DFT results

compound & symmetry & functional & colour CIELAB (L*) & colour CIELAB (a*) & colour CIELAB (b*) & colour CIELAB (C*) \\
\hline
Ta14WRu & Cmmm & r2SCAN meta-GGA & 77 & 1 & 1 & 1 \\
SnPtMgLi & F-43m & r2SCAN meta-GGA & 50 & 40 & -27 & 48 \\
Zn3PdBa & Pm-3m & r2SCAN meta-GGA & 77 & -7 & -4 & 8 \\
AuPd3Te8 & C2/m & r²SCAN+rVV10 & 92 & -1 & 4 & 4 \\
NiCo3Mg2 & R-3m & r2SCAN meta-GGA & 83 & 2 & 2 & 3 \\
CuYbK2Cl6 & Fm-3m & r²SCAN+rVV10 & 33 & -1 & -3 & 3 \\
AuZn & P213 & r2SCAN meta-GGA & 88 & 0.00 & 0.00 & 0.00 \\
Pd13S3 & Fd-3m & r2SCAN meta-GGA & 77 & 3 & 2 & 4 \\